{"compound": "La2Co", "space_group": "P-3m1, No. 164", "method": "r²SCAN", "formation enthalpy [eV/atom]": -0.01}
{"compound": "Ni(SCN)2", "space_group": "C2/m, No. 12", "experimental value": "formation enthalpy = 22.8 kcal/mol, or 0.141 eV/atom (298 K)", "method": "r²SCAN+rVV10", "formation enthalpy [eV/atom]": 0.10}